First-principles data

## crystalline Ti3ZrN4 on amorphous HfO2 with 4.5 O/nm² between them
DFT-r2SCAN results
remark: a learned potential made the glass
metal work function after separation from the dielectric: 5.810 eV

## Sn3Rh on top of a-ZrO2
DFT-r2SCAN results
remark: a learned potential made the glass
metal work function after separation from the dielectric: 4.310 eV
ideal work of separation with unrelaxed surfaces: 0.359 J m-2

## crystalline TaV on top of a-HfO2, interfacial oxygen 4.5 nm⁻²
DFT-r2SCAN results
remark: a learned potential made the glass
metal work function after separation from the dielectric: 5.073 eV
ideal work of separation with unrelaxed surfaces: 4.080 J m-2

## largely disordered RuY on amorphous Al2O3 with 2 O/nm² between them
DFT-r2SCAN results
remark: a learned potential made the glass
metal work function after separation from the dielectric: 3.121 eV
ideal work of separation with unrelaxed surfaces: 3.397 J m-2